Simulation summary

[r2SCAN + SOC] Fe4ZrGe2 (Pnnm): magneto-crystalline anisotropy energy density K_MCA = 0.35 MJ/m³, magnetic anisotropy ΔE = 0.055 meV per magnetic atom, μ₀H_a = 0.77 T, magnetic hardness parameter = 0.58, theoretical (BH)_max = 263 kJ/m³, total spin magnetisation (μ₀M_spin) = 1.15 T
[r²SCAN] Mg3Y4 (P6/mmm): interband imaginary permittivity ε″ at 0.5 eV = 86, interband imaginary permittivity ε″ at 0.75 eV = 42, interband imaginary permittivity ε″ at 1 eV = 15, interband imaginary permittivity ε″ at 1.25 eV = 17, interband imaginary permittivity ε″ at 1.5 eV = 20, interband imaginary permittivity ε″ at 2 eV = 15